Simulation summary

Q: What does RPBE give for Si at the Σ5 (310)[001] symmetric tilt grain boundary in fcc Rh (one solute atom per 0.91 nm²) (remark: only its sign in r2SCAN was checked against measurements)?
A: The solute-induced change in the work of separation per solute atom in the Rice-Wang model, solute staying where cleavage leaves it (negative = embrittling) is 0.29 eV.